First-principles data

orthorhombic zinc gallium silicide ZnGa3Si4 (Imm2) by r²SCAN (remark: doubtful: it includes the strain energy of another functional's geometry) -> formation energy 0.41 eV per atom
tetragonal intermetallic Ti2AuNi3Al2 (P-4m2) by MACE-MPA-0 (machine-learned potential) -> bulk modulus B 154 GPa